| Crystal | Symmetry | System | Method | Result |
|---|---|---|---|---|
| trigonal ordered GaSe0.5S0.5 | P3m1 | -4.5% biaxial strain in the (0001) plane, other dimensions held | PBE+D3(BJ) | avg. NN distance r_NN 2.374 Å; distance from sulfur to the closest atom in its first coordination shell 2.330 Å; first-shell S bond distance (max.) 2.333 Å |
| cubic YDy3Ni4Sb4 | P-43m | at 12 GPa | PBEsol | unit-cell parameter a 6.065 Å; mass density 9.662 g/cc; avg. NN distance r_NN 2.625 Å; mean bond length between the Dy site and its 4 nearest neighbours 2.625 Å |
| ScAlN2 | P4/mmm | +0.8% biaxial strain in the (100) plane | PBEsol | minimum optical phonon frequency ω_min at the Γ point (imaginary modes negative) 146.5 cm-1 |
| Fe3Pt2 | P4/mmm | spins ferromagnetic | r2SCAN | net spin moment 1.96 Bohr magnetons per atom |